Simulation summary

Formula	Symmetry	Case	Theory	Remark	Result
BuNH2 adsorbed on Si(100)-(2×1), with one H on each dimer atom	-	molecular adsorption, coverage 0.85 nm⁻²	ωB97M-V//r2SCAN+rVV10	not checked against measurements	adsorption energy (negative if bound) -0.47 eV
quartz (silicon dioxide)	P3$_2$21	Os$_{\mathrm{Si}}$ center, net magnetization 3 μB (q = -1), 2 μB (q = -2), metastable geometry for q = -2	HISS	such barriers missed their lab check, and real ones can be far lower	classical capture barrier from the configuration-coordinate curves (electron capture at charge -1) 0.02 eV; Marcus capture barrier (electron capture at charge -1) 0.02 eV
InGaZnO$_4$ quenched into the amorphous state at 3 K ps⁻¹	-	O atom (bonded to 1 In and 2 Ga; 2.65 Å from the defect) at an O vacancy holding two H (charge +2; as one H on metal and a hydroxyl; the missing O was bonded to 2 In and 1 Zn; nearest metals In at 2.1 Å, Zn at 2.1 Å, In at 2.2 Å, Ga at 2.9 Å and Zn at 3.4 Å)	DFT-r2SCAN	not checked against measurements; a learned potential made the glass; without the cell's charged background, about 0.2 eV higher per unit of positive charge; with the core hole its sign may differ	initial-state O 1s binding-energy shift (relative to its element's mean in the defect-free film) 0.15 eV; initial-state O 1s binding-energy shift (relative to the same atom without the defect) 0.23 eV
an isolated pair of neutral Cl and Sb atoms	-	lowest electronic state found, relative to the separate atoms	scalar-relativistic CCSD(T)	not checked against measurements	interaction energy (1.5 Å apart) 17.89 eV; interaction energy (1.6 Å apart) 10.37 eV; interaction energy (1.8 Å apart) 1.978 eV; interaction energy (2 Å apart) -1.518 eV; interaction energy (2.2 Å apart) -2.729 eV
t-hafnium dioxide	-	Sn$_{\mathrm{Hf}}$ center	DD-RSH-CAM	this charge state isn't settled	distance from the Sn atom to its nearest neighbour, O (charge +2) 1.99 Å; displacement of the Sn atom from the lattice site (charge +2) 0.05 Å; distance from the Sn atom to its nearest neighbour, O (charge 0) 1.99 Å; displacement of the Sn atom from the lattice site (charge 0) 0.03 Å; distance from the Sn atom to its nearest neighbour, O (charge -2) 2.36 Å; displacement of the Sn atom from the lattice site (charge -2) 0.00 Å
fcc iridium(111) electrodes sandwiching roughly 10 Å of melt-quenched Ti$_2$ON	-	lowest-energy configuration among 3 small samples, ordered bottom → top, parallel close-packed directions, leads aligned to each other	DFT-PBEsol	the same calculation in r2SCAN missed its lab check; a learned potential made the glass	rigid work of separation (at the weakest rigid cut) 3.94 J/m²; relaxed work of separation (at the weakest rigid cut) 2.01 J/m²; rigid work of separation (between the lower Ir and the Ti2ON) 5.61 J/m²; rigid work of separation (between the Ti2ON and the upper Ir) 5.60 J/m²
Sr2N	R-3m	r2SCAN structure	r2SCAN + SOC + Boltzmann transport with a constant mean free path	the same calculation in r2SCAN missed its lab check; without dispersion, so weakly bound layers or chains may lie too far apart; so anisotropic that a polycrystal's value can lie far from the mean	apparent carrier density from the size of the mean Hall coefficient at 295 K 1.58 ×10²² cm⁻³; Hall mobility at 295 K per nm of mean free path 1.06 cm²/(V s)
elementary step CCN* + * → C2* + N* on C54-TiSi$_2$(111) with Si termination	-	-	rev-vdW-DF2	not checked against measurements; the surface itself rearranges	reaction energy (each species adsorbed separately) -0.25 eV
BF$_2$(a) → BF(a) + F(a) on the Mo(110) facet	-	-	r2SCAN+rVV10//rev-vdW-DF2	the same calculation in rev-vdW-DF2 missed its lab check	activation barrier from the adsorbed reactant 0.28 eV
gas-phase dissociative electron attachment e⁻ + BMe2Et → BMeEt⁻ + CH3	-	-	r2SCAN-D4//ωB97X-D3(BJ)	not checked against measurements	thermochemical threshold energy at 0 K 4.11 eV
Sn(NMe2)4 adsorbed on bare Si0.5Ge0.5(100), with buckled dimers (p(2×2))	-	molecular adsorption, coverage 0.82 nm⁻²	ωB97M-V//r2SCAN+rVV10	the same calculation in r2SCAN+rVV10 missed its lab check; one random arrangement of the alloy; at best metastable, as a reacted form is lower in r2SCAN+rVV10	adsorption energy (negative if bound) -1.95 eV
isolated Hf⁰–Os⁰ atom pair	-	lowest state identified, spin-unrestricted SCF	scalar-relativistic ωB97M-V	unlike r2SCAN's	net number of unpaired spins (0.6 Å apart) 0.00; net number of unpaired spins (0.8 Å apart) 0.00